Simulation summary

* Sn2AuSb2 [No. 21], -2.25% uniaxial strain along [100]: PBEsol D(E) averaged from about 0.2 eV below to about 0.2 eV above EF 0.484 states/eV per atom, E_strain 2.041 meV per atom, uniaxial stress σ (positive in tension) -1.244 GPa
* La2SSe2 [P-6m2]: HSE06@PBE computed bandgap energy 2.23 eV
* Pt2SnSe6 [No. 164]: LDA (VWN) D(E) averaged from about 0.2 eV below to about 0.2 eV above EF 0.131 states/eV per atom
* Mn9Pr2B2C4 [No. 191]: PBE atomic volume 11.8 A^3/atom